{"formula": "CeRuSi3", "sg": "I4mm", "case": "(100) surface, 8.3 Å film", "xc": "r2SCAN+SOC", "density of states N(E) averaged over approximately E_F ± 0.2 eV [states/eV per atom]": 1.179}